Simulation summary

Zn/Sn co-substituted wurtzite AlN with cation-site fractions of 25% Zn and 25% Sn, σ = 0, Al24Zn12Sn12N48 SQS (one configuration), homogeneous P reversal, wurtzite → h-BN-like → inverted wurtzite | HSE06 on r²SCAN+rVV10 geometries (remark: not checked against measurements) | ferroelectric switching energy barrier: 296.0 meV per formula unit
bare Ru(0001), band of the torsion of CH3 bonded to C (the higher in wavenumber of 2 such; one mode per cell) at the reacting site after the step SiH3(NiPr2) → SiH3* + NiPr2*, 1.0 nm² cell | rev-vdW-DF2 (remark: not checked against measurements; the product may have lower forms) | IIR per cell (E ⊥ surface): 0.5 km/mol
diamond cubic Si (Fd-3m), Pt on Si's site next to S on Si's site, charge 0, spin 1, about C3v symmetry, nucleus: S with 3 Si at 2.32 Å and 1 Pt at 2.42 Å, part of the defect, 2.42 Å from the atom with the most spin | PBEsol on HSE06 geometries (remark: the ground state is unsure; a mean over unlike nuclei or directions; not a gapped ground state in this method; sensitive to the k-mesh) | ³³S quadrupolar coupling constant CQ: 14.7 MHz | net spin within the atom's Voronoi cell: 0.053 electrons
zircon-type HfSiO4, N_i | r²SCAN with HSE06 band edges (remark: a lower state may be missing) | zero-phonon energy for electron capture at a centre of charge 0: 4.19 eV | relaxation energy for electron capture in charge state 0: 1.58 eV | average phonon energy ⟨ħω⟩ for electron trapping at a defect of charge 0: 78 meV | lower limit of the Huang-Rhys parameter for electron capture at q = 0: 20.2 | configuration-coordinate crossing-point barrier for electron capture by the 0 charge state: 1.08 eV | emission FWHM at 300 K for electron capture in charge state 0: 0.87 eV